formula	space group	case	functional	remark	result
Ir2PdGa	P4/mmm	with the lattice vectors of Ir2NiGa	DFT (PBEsol)	-	nearest-neighbor distance averaged over all atoms 2.561 Å; ⟨d⟩ from the Pd site to its 8 NNs 2.561 Å
MgCdZnS3	R3m	+2% [11-20] uniaxial strain, lateral dimensions fixed	r2SCAN meta-GGA	-	nearest-neighbor distance averaged over all atoms 2.422 Å; minimum first-shell distance around Cd 2.521 Å; d_max from Cd to its first coordination shell 2.553 Å
Li2TlGaS4	I-4	with the lattice vectors of Li2TlGaSe4	r2SCAN meta-GGA	-	nearest-neighbor distance averaged over all atoms 2.441 Å; ⟨d⟩ from the S site to its 4 NNs 2.550 Å
CdHg3Te4	I-42m	+2.25% shear strain between [001] and [110]	r2SCAN meta-GGA	-	nearest-neighbor distance averaged over all atoms 2.839 Å; minimum first-shell distance around Cd 2.834 Å; d_max from Cd to its first coordination shell 2.846 Å
In2AlBAs4	Amm2	+2.25% (001) biaxial strain, out-of-plane dimension fixed	r2SCAN meta-GGA	-	nearest-neighbor distance averaged over all atoms 2.364 Å; minimum first-shell distance around B 2.176 Å; d_max from B to its first coordination shell 2.372 Å
CrMn2Ru	Fm-3m	with the lattice vectors of CrMn2Ni	r2SCAN meta-GGA	doubtful: a control may not isolate what it is meant to, or may not be quite as described	nearest-neighbor distance averaged over all atoms 2.568 Å; ⟨d⟩ from the Ru site to its 8 NNs 2.568 Å
Nb2ZnC	P63/mmc	+2% (10-10) biaxial strain, out-of-plane dimension fixed	r2SCAN meta-GGA	-	nearest-neighbor distance averaged over all atoms 2.366 Å; minimum first-shell distance around C 2.184 Å; d_max from C to its first coordination shell 2.197 Å
SrAuZn2Ge	I4mm	on the lattice of CaAuZn2Ge	r2SCAN meta-GGA	-	nearest-neighbor distance averaged over all atoms 2.667 Å; ⟨d⟩ from the Sr site to its 16 NNs 3.344 Å